DFT results

GGA-PBEsol gives ordered SrTe0.8Se0.2 [C2/m] (remark: doubtful) an electron effective mass m* of 0.34 mₑ.

HSE06 hybrid DFT predicts that CsCl-type barium oxide [Pm-3m] has an electron effective mass m* of 0.45 mₑ. In the lab, BaO (phase not stated) shows an electron mass of 0.86 m_e (500 to 700 K, polaron, Hall mobility).

MVS predicts that SnGe5N8 [F-43m] (on the lattice of SnSi5N8) has an electron effective mass m* of 0.38 mₑ.

EV93 predicts that LiLa2AgO2Se2 [P-4m2] has an electron effective mass m* of 0.42 mₑ.

DFT-LDA gives C20H14N2 [P-1] (at 3 GPa) an electron effective mass m* of 2.46 mₑ.

GGA-PBEsol predicts that cesium hexafluoroosmate(V) (CsOsF6) [R-3m] (+1% strain along [1-100], no Poisson relaxation) (remark: doubtful) has an electron effective mass m* of 5.05 mₑ.

vdW-DF gives LiCd2InSe4 [I-42m] (+3% biaxial strain in the (001) plane) an electron effective mass m* of 0.14 mₑ.

r2SCAN+D3(BJ) gives Sn3SiS4Se4 [P2/m] ((100)-plane biaxial strain: +1.5%, cell clamped out of plane) an electron effective mass m* of 0.38 mₑ.

r2SCAN meta-GGA predicts that GaAl7P2As6 [Pm] (-1% biaxial strain in the (100) plane) has an electron effective mass m* of 0.33 mₑ.

r2SCAN meta-GGA predicts that Ba3Pb2Nb4O15 [P3m1] has an electron effective mass m* of 0.92 mₑ.

HSE06 hybrid DFT predicts that Cs2TlAlCl6 [Fm-3m] ((111) plane strained biaxially by -1.5%) (remark: doubtful) has an electron effective mass m* of 0.42 mₑ.

vdW-DF2 gives CsHTe [P21/m] an electron effective mass m* of 0.35 mₑ.

r2SCAN meta-GGA gives Ca2ScAgS4 [P2/m] (remark: doubtful) an electron effective mass m* of 0.62 mₑ.

mBEEF predicts that AcCuTeO6 [P312] has an electron effective mass m* of 1.42 mₑ.

r2SCAN meta-GGA gives CH7N3O3 [P21/c] (remark: doubtful) an electron effective mass m* of 8.91 mₑ.

GGA-PBEsol predicts that Cu2Bi2HfO4SeS [Cmcm] has an electron effective mass m* of 0.23 mₑ.

PBEsol+D3(BJ) predicts that H4SnNCl3 [R3] (cell parameters taken from H4SnNBr3) has an electron effective mass m* of 0.65 mₑ.

SOGGA11 predicts that tetragonal calcium titanate [I4/mcm] (remark: doubtful) has an electron effective mass m* of 0.84 mₑ.

rev-vdW-DF2 predicts that In3Ga5Se5S3 [P3m1] has an electron effective mass m* of 0.11 mₑ.

rVV10 predicts that CH6BF4N3 [R3m] (external pressure of 3 GPa) has an electron effective mass m* of 2.20 mₑ.

HSE06 hybrid DFT predicts that CdBH5 [C2/c] (cell parameters taken from ZnBH5) has an electron effective mass m* of 0.60 mₑ.

r2SCAN meta-GGA predicts that LiTlBr2Cl2 [Cm] has an electron effective mass m* of 0.47 mₑ.

rVV10 gives MgZn2Cl6 [C2/m] an electron effective mass m* of 0.40 mₑ.

DFT-LDA gives C9H8BrNS [P-1] (remark: doubtful) an electron effective mass m* of 3.69 mₑ.

rVV10 predicts that C5H4N2O3S2 [P-1] ((001) plane strained biaxially by -3.6%) has an electron effective mass m* of 2.60 mₑ.

vdW-DF2 gives CsRbMnF5 [Pmmm] (remark: doubtful) an electron effective mass m* of 5.49 mₑ.

HSE06+D3 predicts that C3H5ClN2O [P21/c] has an electron effective mass m* of 2.09 mₑ.

r2SCAN+D3(BJ) predicts that PbH3Br [Cmc21] has an electron effective mass m* of 0.37 mₑ.

SCAN predicts that RbTaP2O8 [C2/m] has an electron effective mass m* of 1.29 mₑ.

r2SCAN meta-GGA predicts that KO [Cmce] (+1.5% uniaxial strain along [100]) has an electron effective mass m* of 1.01 mₑ.

r2SCAN+rVV10 predicts that β-tin selenide [Cmcm] (under uniaxial strain of +1% in the [001] direction) has an electron effective mass m* of 0.19 mₑ.

rSCAN gives LiBSe2 [I-42d] (-1.5% strain along [001], no Poisson relaxation) an electron effective mass m* of 0.40 mₑ.